Simulation summary

According to PBEsol, Ga4AlAs3Sb2 (R3m) has an elastic constant C44 of 31.15 GPa, a Poisson's ratio (Hill average) of 0.263, a Vickers hardness (empirical estimate) of 5.101 GPa, a longitudinal speed of sound in a polycrystal of 4.537 km/s, a transverse speed of sound in a polycrystal of 2.571 km/s and an elastic Debye temperature of 290.5 K.

According to MACE-MPA-0 (machine-learned potential), V4AgS8 (I-4m2) has an elastic constant C44 of 30.62 GPa, a Poisson's ratio (Hill average) of 0.298, a longitudinal speed of sound in a polycrystal of 4.627 km/s, a transverse speed of sound in a polycrystal of 2.482 km/s and an elastic Debye temperature of 312.6 K.

At the SevenNet-0 (machine-learned potential) level, W2Fe3P (P6_3/mmc) shows an elastic constant C44 of 49.08 GPa, a Poisson's ratio (Hill average) of 0.355, a longitudinal speed of sound in a polycrystal of 4.929 km/s, a transverse speed of sound in a polycrystal of 2.338 km/s and an elastic Debye temperature of 341.2 K.

According to PET-OMAD-S (machine-learned potential), Pb2CdSnSe4 (R3m) has an elastic constant C44 of 30.00 GPa, a Poisson's ratio (Hill average) of 0.331, a longitudinal speed of sound in a polycrystal of 3.274 km/s, a transverse speed of sound in a polycrystal of 1.644 km/s and an elastic Debye temperature of 184.6 K.

According to PET-OMat-S (machine-learned potential), Y3Sb2S (P-3m1) has an elastic constant C44 of 55.13 GPa, a Poisson's ratio (Hill average) of 0.262, a longitudinal speed of sound in a polycrystal of 4.544 km/s, a transverse speed of sound in a polycrystal of 2.581 km/s and an elastic Debye temperature of 285.4 K.

At the HSE06 level, Cs2K2CdAs2 (R-3m) shows an elastic constant C44 of 3.71 GPa, a Poisson's ratio (Hill average) of 0.315, a longitudinal speed of sound in a polycrystal of 2.554 km/s, a transverse speed of sound in a polycrystal of 1.328 km/s and an elastic Debye temperature of 125.3 K.

According to SevenNet-0 (machine-learned potential), V5W4Ru (P4/mmm) has an elastic constant C44 of 16.12 GPa, a Poisson's ratio (Hill average) of 0.442, a longitudinal speed of sound in a polycrystal of 4.637 km/s, a transverse speed of sound in a polycrystal of 1.494 km/s and an elastic Debye temperature of 208.2 K.

According to PET-OMat-S (machine-learned potential), V2MoSi (P4_2/mmc) has an elastic constant C44 of 100.8 GPa, a Poisson's ratio (Hill average) of 0.265, a longitudinal speed of sound in a polycrystal of 7.139 km/s, a transverse speed of sound in a polycrystal of 4.035 km/s and an elastic Debye temperature of 559.3 K.

At the PET-OMat-S (machine-learned potential) level, Ta3Ti2C5 (R-3m) shows an elastic constant C44 of 202.2 GPa and a Poisson's ratio (Hill average) of 0.238.

At the PET-MAD-S 1.6+D3(BJ) (machine-learned potential) level, MgCuP (P63mc) shows an elastic constant C44 of 50.01 GPa, a Poisson's ratio (Hill average) of 0.302, a longitudinal speed of sound in a polycrystal of 5.849 km/s, a transverse speed of sound in a polycrystal of 3.114 km/s and an elastic Debye temperature of 426.2 K.

According to EAM (force field), Co2Pt3 (Fmmm) has an elastic constant C44 of 98.95 GPa, a Poisson's ratio (Hill average) of 0.370, a longitudinal speed of sound in a polycrystal of 4.420 km/s, a transverse speed of sound in a polycrystal of 2.009 km/s and an elastic Debye temperature of 284.5 K.

At the PBEsol level, RaPo (Fm-3m) shows an elastic constant C44 of 8.46 GPa, a Poisson's ratio (Hill average) of 0.275, a longitudinal speed of sound in a polycrystal of 2.488 km/s, a transverse speed of sound in a polycrystal of 1.387 km/s and an elastic Debye temperature of 126.3 K.

According to MACE-MPA-0 (machine-learned potential), Sc2Co3Al (P6_3/mmc) has an elastic constant C44 of 17.28 GPa, a Poisson's ratio (Hill average) of 0.367, a longitudinal speed of sound in a polycrystal of 5.382 km/s, a transverse speed of sound in a polycrystal of 2.470 km/s and an elastic Debye temperature of 342.1 K.

According to MACE-MPA-0 (machine-learned potential), La8Sb5S3 (R-3m) has an elastic constant C44 of 47.08 GPa, a highest zone-centre vibration of the computed cell of 183.8 cm⁻¹, a Poisson's ratio (Hill average) of 0.267, a longitudinal speed of sound in a polycrystal of 4.068 km/s, a transverse speed of sound in a polycrystal of 2.293 km/s and an elastic Debye temperature of 240.8 K.

At the MACE-MPA-0 (machine-learned potential) level, BaAg2Al (P6_3/mmc) shows an elastic constant C44 of 14.91 GPa, a Poisson's ratio (Hill average) of 0.262, a longitudinal speed of sound in a polycrystal of 3.374 km/s, a transverse speed of sound in a polycrystal of 1.917 km/s and an elastic Debye temperature of 211.1 K.

At the PBEsol level, Ba2AgZn3Sb4 (P-4m2) shows an elastic constant C44 of 31.69 GPa and a Poisson's ratio (Hill average) of 0.310.

According to PBEsol, CuCd2InS4 (I-42m) has an elastic constant C44 of 31.19 GPa, a Poisson's ratio (Hill average) of 0.358, a longitudinal speed of sound in a polycrystal of 4.474 km/s, a transverse speed of sound in a polycrystal of 2.102 km/s and an elastic Debye temperature of 249.0 K.

According to MACE-MPA-0 (machine-learned potential), Ir5Rh2Co7 (P3m1) has an elastic constant C44 of 97.37 GPa and a Poisson's ratio (Hill average) of 0.296.

According to SevenNet-l3i5 (machine-learned potential), KInF3 (R-3) has an elastic constant C44 of 11.05 GPa, a Poisson's ratio (Hill average) of 0.340, a longitudinal speed of sound in a polycrystal of 3.490 km/s, a transverse speed of sound in a polycrystal of 1.719 km/s and an elastic Debye temperature of 213.6 K.

According to PBEsol, MgPtIn (F-43m) has an elastic constant C44 of 22.76 GPa, a Poisson's ratio (Hill average) of 0.381, a longitudinal speed of sound in a polycrystal of 3.742 km/s, a transverse speed of sound in a polycrystal of 1.641 km/s and an elastic Debye temperature of 200.6 K.

At the PET-OMat-S+D3(BJ) (machine-learned potential) level, Sb2S2Te (R-3m) shows an elastic constant C44 of 32.20 GPa and a Poisson's ratio (Hill average) of 0.309.

According to MACE-MPA-0 (machine-learned potential), Zr3Ti4N7 (R-3m) has an elastic constant C44 of 156.4 GPa and a Poisson's ratio (Hill average) of 0.274.

According to PET-OMat-S (machine-learned potential), Mg2PdGa3 (P6_3/mmc) has an elastic constant C44 of 19.67 GPa, a Poisson's ratio (Hill average) of 0.389, a longitudinal speed of sound in a polycrystal of 4.005 km/s, a transverse speed of sound in a polycrystal of 1.706 km/s and an elastic Debye temperature of 221.1 K.

According to MACE-MPA-0 (machine-learned potential), CsGaBiH (P3m1) has an elastic constant C44 of 14.47 GPa, a Poisson's ratio (Hill average) of 0.289, a longitudinal speed of sound in a polycrystal of 2.623 km/s, a transverse speed of sound in a polycrystal of 1.429 km/s and an elastic Debye temperature of 152.7 K.

According to PET-MAD-S 1.6 (machine-learned potential), La4AsTe3 (R-3m) has an elastic constant C44 of 46.32 GPa, a Poisson's ratio (Hill average) of 0.281, a longitudinal speed of sound in a polycrystal of 3.886 km/s, a transverse speed of sound in a polycrystal of 2.144 km/s and an elastic Debye temperature of 222.3 K.

According to PBEsol, ZrNiCuAl (F-43m) has an elastic constant C44 of 62.77 GPa, a Poisson's ratio (Hill average) of 0.350, a longitudinal speed of sound in a polycrystal of 5.655 km/s, a transverse speed of sound in a polycrystal of 2.718 km/s and an elastic Debye temperature of 375.2 K.

According to MACE-MPA-0 (machine-learned potential), MoNi8 (I4/mmm) has an elastic constant C44 of 126.5 GPa, a Poisson's ratio (Hill average) of 0.306, a longitudinal speed of sound in a polycrystal of 6.049 km/s, a transverse speed of sound in a polycrystal of 3.198 km/s and an elastic Debye temperature of 473.2 K.

At the MACE-MPA-0 (machine-learned potential) level, Sc3Pt2Ga3 (P-62m) shows an elastic constant C44 of 59.44 GPa, a Poisson's ratio (Hill average) of 0.312, a longitudinal speed of sound in a polycrystal of 4.096 km/s, a transverse speed of sound in a polycrystal of 2.141 km/s and an elastic Debye temperature of 269.2 K.

According to PET-MAD-S 1.6 (machine-learned potential), Mg3RhAg2 (P4/mmm) has an elastic constant C44 of 61.49 GPa, a Poisson's ratio (Hill average) of 0.271, a longitudinal speed of sound in a polycrystal of 4.544 km/s, a transverse speed of sound in a polycrystal of 2.547 km/s and an elastic Debye temperature of 330.1 K.

At the Stillinger-Weber (force field) level, Hg3ZnSe4 (I-42m) shows an elastic constant C44 of 25.03 GPa, a Poisson's ratio (Hill average) of 0.332, a longitudinal speed of sound in a polycrystal of 3.295 km/s, a transverse speed of sound in a polycrystal of 1.653 km/s and an elastic Debye temperature of 184.6 K.

According to SevenNet-0+D3(BJ) (machine-learned potential), Li2HfBr6 (P-31m) has an elastic constant C44 of 3.92 GPa and a Poisson's ratio (Hill average) of 0.277.

According to MACE-MPA-0 (machine-learned potential), GdAgSi (P-62m) has an elastic constant C44 of 63.58 GPa, a Poisson's ratio (Hill average) of 0.246, a longitudinal speed of sound in a polycrystal of 4.348 km/s, a transverse speed of sound in a polycrystal of 2.523 km/s and an elastic Debye temperature of 303.5 K.